Relaxed structures from a DFT study of atomic Br adsorbed on Mo(321) precovered with 6.3 Br per nm²

They can include metastable forms and reference structures, such as a clean host or a free molecule. Learned potentials proposed many of the starting structures, and made any amorphous part.

A slab (Br8Mo66), relaxed in rev-vdW-DF2 with the first 30 atoms held:
74
Lattice="9.9571 0 0 -1.9914 11.1768 0 0 0 25" pbc="T T F"
Mo 0 0 6
Mo 7.966 1.863 6
Mo 5.974 3.726 6
Mo 3.983 5.588 6
Mo 1.991 7.451 6
Mo 0 9.314 6
Mo 2.987 0.532 6.841
Mo 0.996 2.395 6.841
Mo 8.961 4.258 6.841
Mo 6.97 6.121 6.841
Mo 4.978 7.983 6.841
Mo 2.987 9.846 6.841
Mo 5.974 1.065 7.683
Mo 3.983 2.927 7.683
Mo 1.991 4.79 7.683
Mo 0 6.653 7.683
Mo 7.966 8.516 7.683
Mo 5.974 10.379 7.683
Mo 8.961 1.597 8.525
Mo 6.97 3.46 8.525
Mo 4.978 5.322 8.525
Mo 2.987 7.185 8.525
Mo 0.996 9.048 8.525
Mo -0.996 10.911 8.525
Mo 3.983 0.266 9.366
Mo 1.991 2.129 9.366
Mo 0 3.992 9.366
Mo 7.966 5.854 9.366
Mo 5.974 7.717 9.366
Mo 3.983 9.58 9.366
Mo 6.983 0.812 10.223
Mo 4.995 2.663 10.206
Mo 3.011 4.531 10.229
Mo 1.021 6.385 10.207
Mo -0.979 8.245 10.232
Mo 6.989 10.117 10.204
Mo 0.02 10.622 11.027
Mo 0.029 1.312 11.066
Mo 7.996 3.187 11.072
Mo 6.028 5.038 11.058
Mo 4.027 6.912 11.074
Mo 2.031 8.76 11.063
Mo 4.972 0.009 11.843
Mo 1.022 3.711 11.842
Mo 3.001 1.85 11.909
Mo -0.959 5.574 11.915
Mo 6.995 7.477 11.87
Mo 4.995 9.312 11.901
Mo 7.976 0.463 12.703
Mo 4.009 4.216 12.719
Mo 0.022 7.956 12.733
Mo 5.967 2.341 12.795
Mo 2.015 6.053 12.783
Mo 7.954 9.787 12.796
Mo 0.997 1.04 13.456
Mo 6.986 4.958 13.495
Mo 5.017 6.644 13.471
Mo 3.015 8.631 13.492
Mo 0.997 10.372 13.486
Mo 8.961 2.899 13.575
Mo 3.974 1.564 14.299
Mo 1.896 3.435 14.295
Mo 0.063 5.231 14.272
Mo 3.894 10.877 14.313
Mo 7.948 7.169 14.394
Mo 6.014 9.069 14.356
Br 6.908 3.124 15.277
Br 3.053 6.773 15.286
Br 0.249 1.898 15.834
Br 1.738 10.713 16.06
Br 3.572 3.237 16.304
Br 5.477 10.766 16.33
Br -0.335 6.512 16.409
Br 6.422 7.547 16.475

A slab (Br8Mo66), relaxed in rev-vdW-DF2 with the first 30 atoms held:
74
Lattice="9.9571 0 0 -1.9914 11.1768 0 0 0 25" pbc="T T F"
Mo 0 0 6
Mo 7.966 1.863 6
Mo 5.974 3.726 6
Mo 3.983 5.588 6
Mo 1.991 7.451 6
Mo 0 9.314 6
Mo 2.987 0.532 6.841
Mo 0.996 2.395 6.841
Mo 8.961 4.258 6.841
Mo 6.97 6.121 6.841
Mo 4.978 7.983 6.841
Mo 2.987 9.846 6.841
Mo 5.974 1.065 7.683
Mo 3.983 2.927 7.683
Mo 1.991 4.79 7.683
Mo 0 6.653 7.683
Mo 7.966 8.516 7.683
Mo 5.974 10.379 7.683
Mo 8.961 1.597 8.525
Mo 6.97 3.46 8.525
Mo 4.978 5.322 8.525
Mo 2.987 7.185 8.525
Mo 0.996 9.048 8.525
Mo -0.996 10.911 8.525
Mo 3.983 0.266 9.366
Mo 1.991 2.129 9.366
Mo 0 3.992 9.366
Mo 7.966 5.854 9.366
Mo 5.974 7.717 9.366
Mo 3.983 9.58 9.366
Mo 6.988 0.81 10.23
Mo 4.997 2.655 10.209
Mo 3.01 4.525 10.227
Mo 1.017 6.387 10.202
Mo -0.974 8.244 10.225
Mo 6.989 10.112 10.212
Mo 4.019 6.91 11.04
Mo 0.02 10.627 11.03
Mo 0.033 1.316 11.077
Mo 8.004 3.187 11.07
Mo 6.025 5.025 11.054
Mo 2.031 8.766 11.063
Mo 4.98 -0.001 11.86
Mo 3.004 1.853 11.914
Mo 1.025 3.723 11.865
Mo -0.95 5.575 11.919
Mo 6.973 7.455 11.863
Mo 5 9.31 11.907
Mo 7.988 0.472 12.718
Mo 4.027 4.239 12.726
Mo 2.048 6.069 12.743
Mo 0.004 7.954 12.727
Mo 5.968 2.327 12.802
Mo 7.955 9.787 12.792
Mo 5.045 6.655 13.444
Mo 1.01 1.036 13.469
Mo 7.027 4.894 13.481
Mo 2.977 8.577 13.484
Mo 0.993 10.387 13.49
Mo 8.961 2.922 13.586
Mo 3.977 1.575 14.301
Mo 1.906 3.458 14.288
Mo 0.071 5.332 14.319
Mo 5.982 9.058 14.308
Mo 3.903 10.843 14.335
Mo 7.958 7.142 14.362
Br 6.917 3.078 15.293
Br 2.248 6.842 15.356
Br 0.264 1.936 15.833
Br 5.75 7.049 16.034
Br 1.765 10.745 16.068
Br 3.6 3.284 16.28
Br 5.504 10.597 16.375
Br -0.909 6.18 16.567

A slab (Br8Mo66), relaxed in rev-vdW-DF2 with the first 30 atoms held:
74
Lattice="9.9571 0 0 -1.9914 11.1768 0 0 0 25" pbc="T T F"
Mo 0 0 6
Mo 7.966 1.863 6
Mo 5.974 3.726 6
Mo 3.983 5.588 6
Mo 1.991 7.451 6
Mo 0 9.314 6
Mo 2.987 0.532 6.841
Mo 0.996 2.395 6.841
Mo 8.961 4.258 6.841
Mo 6.97 6.121 6.841
Mo 4.978 7.983 6.841
Mo 2.987 9.846 6.841
Mo 5.974 1.065 7.683
Mo 3.983 2.927 7.683
Mo 1.991 4.79 7.683
Mo 0 6.653 7.683
Mo 7.966 8.516 7.683
Mo 5.974 10.379 7.683
Mo 8.961 1.597 8.525
Mo 6.97 3.46 8.525
Mo 4.978 5.322 8.525
Mo 2.987 7.185 8.525
Mo 0.996 9.048 8.525
Mo -0.996 10.911 8.525
Mo 3.983 0.266 9.366
Mo 1.991 2.129 9.366
Mo 0 3.992 9.366
Mo 7.966 5.854 9.366
Mo 5.974 7.717 9.366
Mo 3.983 9.58 9.366
Mo 6.995 0.796 10.207
Mo 4.995 2.657 10.232
Mo 3.006 4.529 10.204
Mo 1.009 6.4 10.223
Mo -0.979 8.251 10.206
Mo 6.994 10.119 10.229
Mo 5.994 5.034 11.027
Mo 0.044 1.324 11.074
Mo 8.005 3.172 11.063
Mo 4.012 6.9 11.066
Mo 2.021 8.775 11.072
Mo 0.053 10.627 11.058
Mo 8.955 5.597 11.843
Mo 5.005 9.299 11.842
Mo 3.012 1.889 11.869
Mo 1.012 3.724 11.901
Mo 6.984 7.438 11.909
Mo 3.024 11.162 11.915
Mo 5.997 2.368 12.733
Mo 2.001 6.051 12.703
Mo 7.991 9.805 12.719
Mo 7.989 0.464 12.783
Mo 3.971 4.199 12.796
Mo -0.008 7.929 12.795
Mo 1.034 1.056 13.471
Mo 8.989 3.043 13.492
Mo 6.971 4.783 13.486
Mo 4.979 6.628 13.456
Mo 1.012 10.547 13.495
Mo 2.987 8.488 13.575
Mo -0.089 5.289 14.313
Mo 7.957 7.153 14.299
Mo 5.879 9.024 14.295
Mo 4.046 10.82 14.272
Mo 3.965 1.581 14.394
Mo 2.031 3.481 14.355
Br 9.027 1.185 15.286
Br 0.934 8.712 15.277
Br 4.232 7.486 15.834
Br 7.712 5.124 16.06
Br 1.494 5.178 16.33
Br 7.555 8.825 16.304
Br 5.639 0.924 16.408
Br 2.439 1.958 16.475

A slab (Br8Mo66), relaxed in rev-vdW-DF2 with the first 30 atoms held:
74
Lattice="9.9571 0 0 -1.9914 11.1768 0 0 0 25" pbc="T T F"
Mo 0 0 6
Mo 7.966 1.863 6
Mo 5.974 3.726 6
Mo 3.983 5.588 6
Mo 1.991 7.451 6
Mo 0 9.314 6
Mo 2.987 0.532 6.841
Mo 0.996 2.395 6.841
Mo 8.961 4.258 6.841
Mo 6.97 6.121 6.841
Mo 4.978 7.983 6.841
Mo 2.987 9.846 6.841
Mo 5.974 1.065 7.683
Mo 3.983 2.927 7.683
Mo 1.991 4.79 7.683
Mo 0 6.653 7.683
Mo 7.966 8.516 7.683
Mo 5.974 10.379 7.683
Mo 8.961 1.597 8.525
Mo 6.97 3.46 8.525
Mo 4.978 5.322 8.525
Mo 2.987 7.185 8.525
Mo 0.996 9.048 8.525
Mo -0.996 10.911 8.525
Mo 3.983 0.266 9.366
Mo 1.991 2.129 9.366
Mo 0 3.992 9.366
Mo 7.966 5.854 9.366
Mo 5.974 7.717 9.366
Mo 3.983 9.58 9.366
Mo 6.996 0.796 10.207
Mo 4.995 2.657 10.232
Mo 3.006 4.529 10.205
Mo 1.009 6.4 10.223
Mo -0.979 8.251 10.207
Mo 6.994 10.119 10.23
Mo 5.995 5.034 11.027
Mo 0.045 1.324 11.075
Mo 8.005 3.172 11.063
Mo 4.012 6.9 11.066
Mo 2.021 8.775 11.072
Mo 0.054 10.627 11.058
Mo 8.956 5.598 11.843
Mo 5.005 9.299 11.842
Mo 3.013 1.888 11.87
Mo 1.013 3.723 11.901
Mo 6.984 7.438 11.909
Mo 3.025 11.162 11.915
Mo 5.997 2.367 12.733
Mo 2.002 6.051 12.703
Mo 7.991 9.804 12.72
Mo 7.989 0.464 12.784
Mo 3.972 4.199 12.796
Mo -0.007 7.929 12.796
Mo 1.034 1.055 13.471
Mo 8.989 3.043 13.492
Mo 6.972 4.783 13.486
Mo 4.98 6.628 13.457
Mo 1.012 10.547 13.495
Mo 2.987 8.487 13.577
Mo -0.088 5.289 14.314
Mo 7.958 7.152 14.299
Mo 5.879 9.024 14.295
Mo 4.046 10.819 14.273
Mo 3.967 1.581 14.395
Mo 2.032 3.481 14.356
Br 9.027 1.186 15.287
Br 0.934 8.712 15.278
Br 4.232 7.485 15.834
Br 7.714 5.125 16.061
Br 1.495 5.178 16.331
Br 7.555 8.826 16.303
Br 5.638 0.916 16.412
Br 2.443 1.961 16.477

A slab (Br8Mo66), relaxed in rev-vdW-DF2 with the first 30 atoms held:
74
Lattice="9.9571 0 0 -1.9914 11.1768 0 0 0 25" pbc="T T F"
Mo 0 0 6
Mo 7.966 1.863 6
Mo 5.974 3.726 6
Mo 3.983 5.588 6
Mo 1.991 7.451 6
Mo 0 9.314 6
Mo 2.987 0.532 6.841
Mo 0.996 2.395 6.841
Mo 8.961 4.258 6.841
Mo 6.97 6.121 6.841
Mo 4.978 7.983 6.841
Mo 2.987 9.846 6.841
Mo 5.974 1.065 7.683
Mo 3.983 2.927 7.683
Mo 1.991 4.79 7.683
Mo 0 6.653 7.683
Mo 7.966 8.516 7.683
Mo 5.974 10.379 7.683
Mo 8.961 1.597 8.525
Mo 6.97 3.46 8.525
Mo 4.978 5.322 8.525
Mo 2.987 7.185 8.525
Mo 0.996 9.048 8.525
Mo -0.996 10.911 8.525
Mo 3.983 0.266 9.366
Mo 1.991 2.129 9.366
Mo 0 3.992 9.366
Mo 7.966 5.854 9.366
Mo 5.974 7.717 9.366
Mo 3.983 9.58 9.366
Mo 6.989 0.797 10.215
Mo 5.009 2.672 10.209
Mo 2.997 4.535 10.221
Mo 1.014 6.385 10.215
Mo -0.965 8.26 10.209
Mo 6.98 10.123 10.221
Mo 0.035 1.314 11.077
Mo 8.02 3.174 11.064
Mo 6.011 5.038 11.05
Mo 4.018 6.903 11.077
Mo 2.045 8.762 11.064
Mo 0.037 10.626 11.05
Mo 3.001 1.852 11.837
Mo 6.983 7.44 11.837
Mo 5.016 0.007 11.889
Mo 1.023 3.745 11.911
Mo -0.958 5.596 11.889
Mo 5.006 9.333 11.911
Mo 5.958 2.312 12.728
Mo -0.016 7.9 12.728
Mo 7.984 0.487 12.794
Mo 4.011 4.177 12.758
Mo 2.01 6.076 12.793
Mo 7.994 9.765 12.758
Mo 1.055 1.157 13.475
Mo 8.91 3.023 13.516
Mo 6.996 4.779 13.45
Mo 5.038 6.745 13.475
Mo 2.936 8.611 13.516
Mo 1.022 10.368 13.45
Mo 3.977 1.582 14.292
Mo 2.003 3.321 14.278
Mo 7.96 7.171 14.292
Mo 5.986 8.91 14.278
Mo -0.038 5.321 14.41
Mo 3.945 10.909 14.41
Br 5.09 4.828 15.303
Br -0.884 10.416 15.303
Br 8.144 1.382 15.388
Br 2.17 6.97 15.388
Br 1.053 3.858 16.543
Br 5.036 9.447 16.543
Br 4.678 0.897 16.592
Br 8.661 6.485 16.592
